First-principles data

| Crystal | Space group | Case | Functional | Result |
|---|---|---|---|---|
| CrAlBr6 | - | 2D slab | LDA | highest spin moment of any atom 3.175 μ_B |
| ScCu2GaO4 | P-3m1 | - | r2SCAN0 | theoretical band gap 3.52 eV |
| CaHgGeSb2 | P-6m2 | - | PET-OMAD-S (machine-learned potential) | mean atomic volume 29.3 Å³/atom |
| NbSiC2 | P3m1 | - | PBE | a-axis length 3.222 Å; c-axis length 16.53 Å; density ρ 4.861 g/cm3; average nearest-neighbor distance ⟨d_NN⟩ 1.969 Å; shortest C nearest-neighbour distance 1.900 Å; maximum distance from C to its first-shell neighbors 2.165 Å |